Mg2SnSe4 [Cmmm], interstitial Ag
functional: r²SCAN+rVV10
change of the cell's net moment with one Ag atom added: 0.00 μB